First-principles data

compound & space group & system & theory & result & measured \\
\hline
rhombohedral InGaO$_3$ & R3c & - & DFT (PBE) & lattice constant a 5.318 Å; lattice constant c 14.01 Å; density 6.754 g/cm³; mean distance to the nearest neighbour 1.997 Å & - \\
rhombohedral KNbO3 & R3m & started as R3m & DFT (PBE) & lattice constant a 5.735 Å; lattice constant c 7.060 Å; density 4.459 g/cm³; mean distance to the nearest neighbour 2.071 Å; shortest distance from Nb to another atom 1.893 Å & KNbO3 (orthorhombic, Amm2): density 4.617 g/cm³ \\
NiZnSn2 & P-3m1 & - & DFT (PBEsol) & lattice constant a 4.164 Å; lattice constant c 4.978 Å; density 8.031 g/cm³; mean distance to the nearest neighbour 2.554 Å; shortest distance from Ni to its first shell of neighbours 2.489 Å; longest distance from Ni to its first shell of neighbours 2.620 Å & - \\
tetragonal Si$_2$CGe & P$\bar{4}$m2 & uniaxial strain ε = -1% along [110] & DFT (r2SCAN) & lattice constant a 3.470 Å; lattice constant c 9.968 Å; density 3.897 g/cm³; mean distance to the nearest neighbour 2.105 Å; shortest distance from Ge to its first shell of neighbours 2.286 Å; longest distance from Ge to its first shell of neighbours 2.300 Å & - \\
Rb2SrCo2F8 & R-3m & - & PBE+U & lattice constant a 6.195 Å; lattice constant c 21.77 Å & - \\
Sn2GeSiO8 & C2 & - & DFT (PBEsol) & lattice constant a 7.040 Å; lattice constant b 7.028 Å; lattice constant c 7.669 Å; density 4.081 g/cm³; mean distance to the nearest neighbour 1.741 Å; β of the conventional cell 90.37 ° & - \\
Ni3Cu3Sn2 & Amm2 & -1.5% biaxial strain in the (001) plane & DFT (PBEsol) & lattice constant a 4.182 Å; lattice constant b 5.275 Å; lattice constant c 9.340 Å; density 9.736 g/cm³; mean distance to the nearest neighbour 2.537 Å; shortest distance from Sn to its first shell of neighbours 2.592 Å & - \\
rhombohedral Ti$_4$MoC$_5$ & R$\bar{3}$m & uniaxial strain ε = +1.5% along [0001] & DFT (PBE) & lattice constant a 3.050 Å; lattice constant c 38.31 Å; density 5.607 g/cm³; mean distance to the nearest neighbour 2.170 Å; shortest distance from Mo to its first shell of neighbours 2.181 Å; longest distance from Mo to its first shell of neighbours 2.181 Å & - \\
rhombohedral Pr$_2$Co$_{15}$Ga$_2$ & R$\bar{3}$m & - & DFT (PBE) & lattice constant a 8.461 Å; lattice constant c 12.31 Å & - \\
monoclinic PtNiSi$_2$ & Pm & - & DFT (PBEsol) & lattice constant a 7.847 Å; lattice constant b 3.484 Å; lattice constant c 7.873 Å; density 9.601 g/cm³; mean distance to the nearest neighbour 2.329 Å; β of the conventional cell 95.03 ° & - \\
anatase TiO2 & I41/amd & - & DFT (PBEsol) & lattice constant a 3.773 Å; lattice constant c 9.564 Å; density 3.896 g/cm³; mean distance to the nearest neighbour 1.930 Å; shortest distance from O to its first shell of neighbours 1.930 Å; longest distance from O to its first shell of neighbours 1.985 Å & a = 3.784, c = 9.515 Å (anatase), density 3.9 g/cm³ (anatase, specific gravity) \\
orthorhombic BaPbAsI & Pmm2 & - & DFT (PBE) & lattice constant a 4.508 Å; lattice constant b 5.451 Å; lattice constant c 8.354 Å; density 4.419 g/cm³; mean distance to the nearest neighbour 3.060 Å & - \\